| Formula | Space group | Functional | Width of hyperbolic range [eV] | Mean interband ε2 from 800 to 2500 nm |
|---|---|---|---|---|
| Nb4RhC2 | Cmcm | r2SCAN | 0.00 | 51 |